Computed values

Ru in P63/mmc, cleavage through a sheet of Al on Ru sites in the (0001) plane, 7.9 Al per nm² or 1 per 2 primitive cells of the plane, neutral cell, cut between atomic planes 2.13 Å apart, with Al on the relaxed surface after cleaving by r2SCAN meta-GGA (remark: r2SCAN probably overstates the clean faces' magnetism) → E_vac − EF (of the face with Al) 4.65 eV
Rh2Si in Pnma, no. 62, (001) surface plane, Co2Si-type structure (b < a < c), 22.1 Å slab relaxed in a 1×1 cell, cleaved between atomic planes 0.80 Å apart, Rh-terminated on both sides by r2SCAN meta-GGA (remark: r2SCAN probably overstates the clean faces' magnetism) → E_vac − EF 4.65 eV
TiAl3 in I4/mmm, no. 139, (101) surface plane, D022 structure, 17.4 Å slab, relaxed in the 1×1 cell, cut between atomic planes 0.87 Å apart, with Al outermost on both sides by r2SCAN meta-GGA (remark: r2SCAN probably overstates the clean faces' magnetism) → E_vac − EF (the lower of its 2 distinct values) 4.05 eV, E_vac − EF (the higher of its 2 distinct values) 4.53 eV
HfB2 in P6/mmm, no. 191, (10-10) surface plane, AlB2-type, stepped cut, 16.3 Å slab, 4.69 × 4.69 Å cell with a 96° angle by r2SCAN meta-GGA (remark: r2SCAN probably overstates the clean faces' magnetism) → E_vac − EF (the lower of its 2 distinct values) 5.14 eV, E_vac − EF (the higher of its 2 distinct values) 5.24 eV
Pt in Fm-3m, (100) surface, unreconstructed by r²SCAN+rVV10 on rescaled PBEsol geometries (remark: not checked against measurements) → E_vac − EF 5.82 eV; vs measured: work function 5.84 eV ((100) face, relative to total-emission value 5.32 eV, field emission)
W in Im-3m, (833) surface, unreconstructed, vicinal to (211) by RPBE on rescaled PBEsol geometries (remark: not checked against measurements) → E_vac − EF 4.01 eV; vs measured: W (Im-3m): work function 4.52 eV (thermionic emitter)
Rh in Fm-3m, no. 225, (111) cleavage through a layer of substitutional P on Rh sites, 4.0 P atoms/nm² (1 per 4 primitive surface cells), charge-neutral supercell, cleaved between atomic layers 2.19 Å apart, P on the relaxed cleavage surface by r2SCAN meta-GGA → E_vac − EF (of the face with P) 4.90 eV
PtSi in Pnma, no. 62, (011) surface plane, MnP-type structure (b < a < c), 15.4 Å slab relaxed in a 1×1 cell, cleaved between atomic planes 1.03 Å apart, Si-terminated on both sides by r2SCAN meta-GGA (remark: in r2SCAN the structure is unstable, or nearly so, even before it's strained) → E_vac − EF 4.99 eV; vs measured: PtSi (Pnma): work function 5.4 eV (300 K)
TiN in Fm-3m, (113) surface, unreconstructed, vicinal to Ti-ended (111), second lowest-energy edge termination in PBEsol at midway chemical potentials, whose least coordinated atom is Ti with 3 neighbours, with 0.33 more N atoms per period than the crystal and its terraces would have by r²SCAN+rVV10 on rescaled PBEsol geometries (remark: not checked against measurements; run without spin, though a magnetic state lies lower) → E_vac − EF 3.50 eV; vs measured: TiN (Fm-3m): work function 3.74 eV
Cu in Fm-3m, no. 225, triangular cluster of 10 Cu adatoms on the (111) surface, enclosed by triangular-microfacet (B) steps, one atom high on bulk lattice sites, without reconstruction, 6×6 slab supercell by GGA-PBEsol → E_vac − EF 4.53 eV
BeTe in F-43m, (111) surface, 19.6 Å slab, relaxed in the 1×1 cell, cut between atomic planes 2.45 Å apart, with Be outermost on one side and Te on the other by r2SCAN meta-GGA (remark: may depend on the slab's thickness) → E_vac − EF (on the side cut with Be outermost) 3.12 eV, E_vac − EF (on the side cut with Te outermost) 6.58 eV
Ni in Fm-3m, no. 225, (335) surface plane, non-reconstructed, misoriented from the (111) plane by LDA on rescaled PBEsol geometries (remark: not checked against measurements) → E_vac − EF 5.26 eV; vs measured: Ni (Fm-3m): work function 5.04 eV
TiAl in P4/mmm, no. 123, (101) surface plane, L1_0 phase, relaxed 1×1 slab of 15.6 Å, cleavage at an interlayer spacing of 1.42 Å, both faces terminated by Ti and Al by r2SCAN meta-GGA (remark: r2SCAN probably overstates the clean faces' magnetism) → E_vac − EF 3.97 eV